## RuTaGe (P6̄m2)
GAM results
mean density of states in a window of roughly ±0.2 eV centred on EF: 0.527 states/eV per atom
mean Fermi velocity ⟨vF⟩: 5.608 10⁵ m/s
VRH shear modulus G: 115.5 GPa
Young's modulus (Voigt–Reuss–Hill average): 295.7 GPa
elastic constant C11: 427.2 GPa
elastic constant C12: 191.3 GPa

## Ti₄TaC₅ (I4/m), (001) face, 6.5 Å thick
r2SCAN+SOC results
mean density of states in a window of roughly ±0.2 eV centred on EF: 0.183 states/eV per atom